Calculated properties

formula, space group, case, functional, remark, true interstitial energy above the ground-state configuration on a host lattice site [eV]
NbB2, P6/mmm, Au migration by the interstitial mechanism, r2SCAN, not checked against measurements; the ideal crystal is unstable in this method, 4.60
RuSi, Pm-3m, Nb migration by the interstitial mechanism, PBEsol on r2SCAN geometries, not checked against measurements, 1.65
Ta5N6, P63/mcm, Bi migration by the interstitial mechanism, optB86b-vdW on r2SCAN geometries, not checked against measurements, 0.21